Simulation summary

* TiNi3 (R-3m): r²SCAN incompressibility 214 GPa
* Hf2Ni9Ge (P4/mmm): r²SCAN ΔE_f -0.40 eV/atom
* Rh2FeAl (Fm-3m): r²SCAN largest atomic magnetic moment 3.44 Bohr magnetons, magnetisation μ_0M 0.99 T, absolute DOS spin polarization at E_F 77 %, min(E_non-FM) − E_FM 117 meV per magnetic atom
* (ClOF3)(ClF3) (P212121): HSE calculated E_g 4.99 eV
* ScW2Ge (P-1): r²SCAN atomic volume 17.5 Å³/atom
* Mo3Mn (P4/nmm), (104) surface: r²SCAN electron work function 4.57 eV
* BaGa2MoS6 (P2_1): r²SCAN ΔE_f -1.23 eV/atom
* Fe3SeS2 (P-62m): r²SCAN calculated minimum direct band gap 0.93 eV